Calculated properties

Q: What does rev-vdW-DF2 give for MeSO3H adsorbed on bare W(110) (adsorbed as the whole molecule, 0.88 per square nanometre) (remark: at best metastable, as a reacted form is lower in r2SCAN+rVV10)?
A: The length of the shortest adsorbate-to-surface O-W bond is 2.17 angstrom.